When KGeF2Cl (P21/m) is calculated with PBEsol, the average nearest-neighbor distance for chlorine atoms is 2.424 Å. We ran PBEsol on a (11-20)-oriented surface of yttrium gallium germanide YGaGe (P3m1) (thickness t = 10.3 Å) (remark: doubtful) and found that its density of states within about 0.2 eV of the Fermi energy is 0.393 states/eV per atom. We ran r²SCAN on V_Hf[0] in hafnium rhodium boride HfRh3B (Pm-3m) (35-atom supercell, referenced to the pure elements) and found that its formation energy E_f is 4.63 eV. We ran r²SCAN+D3(BJ)-ATM on a (11-20)-oriented surface of cesium rubidium zinc phosphide CsRbZn2P2 (P-3m1) (thickness t = 6.1 Å) and found that its EA is 2.17 eV. When the (100) surface of UPTe (I4/mmm) (6.0 Å film) is calculated with HSE06, the density of states within about 0.2 eV of the Fermi energy is 0.304 states/eV per atom, the spin polarization P close to the Fermi level is 15.91 % and the largest local magnetic moment (spin contribution) is 2.082 Bohr magnetons. When Sc5SiS5 (C2/m) is calculated with MACE-MPA-0 (machine-learned potential), the mean atomic volume is 19.7 Å³/atom. We ran PBEsol on Na_Al in Sr2AlNbO6 (strontium aluminum niobate) (Fm-3m) (substituted fraction x = 1/4) and found that its energy of substitution is 9.00 eV. We ran vdW-DF-C09 on CaZrO3 (I4/mcm) and found that its calculated VBM–CBM gap is 3.69 eV.